First-principles data

Ag12In3Au (space group Fmm2) / SG4 (remark: doubtful: it includes the strain energy of another functional's geometry) / excess enthalpy over a mechanical mixture of Pmmn Ag3In and Pmmn Ag3Au: -2.169 meV atom⁻¹